{"formula": "gas-phase conversion of Zn(CH3)2 to Zn(CH3)Cl via protonolysis by HCl with release of CH4", "xc": "CCSD(T)//ωB97X-D3(BJ)", "remark": "the same calculation in ωB97M-V missed its lab check on activation energies; its basis overbinds saddles with such heavy atoms, so the barrier is probably too low", "enthalpy barrier at 298 K with respect to the free reactants on the singlet potential energy surface [kJ mol⁻¹]": 30.8}
{"formula": "gas-phase dissociative ionization e⁻ + CoCp(PH3) → Co(PH3)⁺ + Cp + 2 e⁻", "xc": "PBE0-D3(BJ)//ωB97X-D3(BJ)", "remark": "not checked against measurements", "thermochemical reaction threshold ΔE(0 K) [eV]": 9.65}